Si52N56H16 model of Si-rich a-SiN:H with 13% hydrogen content, reaction Si-N + HBr → Si-Br + H-N of one molecule with one Si-N bond, at one 1.78 Å bond picked for a low transition state, with the attacked Si bonded to 3 N and 1 Si, and the leaving N to 3 Si at angles of 103° and 113° to the bond, at the transition state by r2SCAN+rVV10 (remark: the glass is a bond-switching model; the attacked bond doesn't fully break) -> Bader charge on Si at the site of attack 2.67 e, Bader charge on the leaving N atom -2.19 e, Bader charge on the Br atom of the molecule -0.46 e, Bader charge on the transferred H atom 0.34 e
initially bare ZrN(100), after adsorbing 1.2 Br per nm², removal of one surface atom as ZrBr(g), 0.84 nm² cell by r2SCAN+rVV10 (remark: not checked against measurements; an upper bound) -> E_removal (easiest site found, any ligands from the surface) 8.78 eV
reaction of the OH⁻ anion with ScCl2(H2O)–NHSc(OH)2(H2O) (model compound for ScN) that cleaves the Sc–N linkage in water, 3 further explicit waters, etchant at 1 mol/L, hydrolysis by PBE0-D3(BJ)/SMD//B3LYP-D4 (remark: this method missed its lab check; the change with temperature is unreliable; the metal has fewer neighbors than in many solids, so may react far more easily than its film; the metal may hold too few waters; ωB97M-V's barriers on metals are below measured ones; forms with a further bridge, which can be much lower, were left out) -> lg(k/s⁻¹) per bond from Eyring theory at 80 °C and c(etchant) = 1 mol/L 4.6
NH2/NH-terminated amorphous Si3N4 after structural rearrangement, one impact of a neutral 5 eV H atom, incident along the normal, aimed at a point 0.1 Å from the highest Si atom, on a line that passes 0.60 Å from H 0.7 Å above the top and 0.66 Å from N at the top, slab at 0 K, depths below the host's highest atom, negative above it by r2SCAN molecular dynamics (remark: one trajectory, not a mean; a learned potential made the glass) -> projectile kinetic energy E_k at time 0.3 fs 5.01 eV, projectile kinetic energy E_k at time 2.3 fs 5.01 eV, projectile kinetic energy E_k at time 4.4 fs 4.94 eV, projectile kinetic energy E_k at time 6.4 fs 4.34 eV, projectile kinetic energy E_k at time 8.5 fs 2.58 eV, projectile kinetic energy E_k at time 8.9 fs 2.36 eV
amorphous In-Ga-Zn oxide (In:Ga:Zn = 1:3:2), Zn atom (bonded to 5 O; 2.81 Å from the defect) at interstitial H (charge -1; as a hydroxyl; nearest metals Zn at 2.4 Å, Ga at 2.4 Å, In at 2.7 Å, Zn at 2.8 Å and Zn at 2.8 Å) by r²SCAN (remark: such values missed their lab check; a learned potential made the glass; metals trap two of the electrons, and in HSE06 such forms are almost never as stable as charge +1) -> C_Q(⁶⁷Zn) -21.1 MHz, asymmetry parameter η of the electric field gradient tensor 0.50
gaseous FeI2(CO)2, name: dicarbonyldiiodoiron by G0W0@ωB97X-D3(BJ)//ωB97X-D3(BJ) (remark: not checked against measurements; a ground state's spin is unsure) -> binding energy of occupied level 7 counted down from the HOMO, degenerate levels counted once 10.3 eV, binding energy of occupied level 8 counted down from the HOMO, degenerate levels counted once 10.4 eV, binding energy of occupied level 9 counted down from the HOMO, degenerate levels counted once 10.5 eV, binding energy of occupied level 10 counted down from the HOMO, degenerate levels counted once 11.1 eV, binding energy of occupied level 11 counted down from the HOMO, degenerate levels counted once 12.0 eV, binding energy of occupied level 12 counted down from the HOMO, degenerate levels counted once 12.0 eV
amorphous gallium-zinc oxide (1:5 Ga:Zn), O atom (of a hydroxyl; neighbours Zn at 1.94 Å (which has 4 O), Zn at 2.01 Å (4 O), Zn at 2.10 Å (4 O); H at 0.994 Å; 0.99 Å from the defect) at interstitial H (charge +1; as a hydroxyl; nearest metals Zn at 2.5 Å, Ga at 2.5 Å, Zn at 2.5 Å, Zn at 2.6 Å and Zn at 2.7 Å) by r2SCAN with half a core hole (remark: such values missed their lab check; a learned potential made the glass) -> E_onset(with defect) − E_onset(without defect) for the same atom's O K-edge absorption 2.12 eV, O K-edge XAS centroid shift vs. the same atom in the defect-free structure 1.49 eV
zircon-type hafnium silicate, point defect Pt_{Si} by r²SCAN -> Bader charge of the Pt atom in charge state +1 1.67 e, Bader charge of the Pt atom in charge state 0 1.45 e, Bader charge of the Pt atom in charge state -1 1.19 e, Bader charge of the Pt atom in charge state -2 0.85 e, Bader charge of the Pt atom in charge state -4 0.07 e